Computed values

Ge3Sn4Si [Cm]; GFN1-xTB (tight binding); Ge3Si5–Ge3Sn5 mixing energy (Cm endmembers as reference) 6.335 meV per atom
ordered Ge0.375Sn0.25Si0.375 [No. 8]; DFT (PBEsol); Ge3Si5–Ge3Sn5 mixing energy (Cm endmembers as reference) 49.95 meV per atom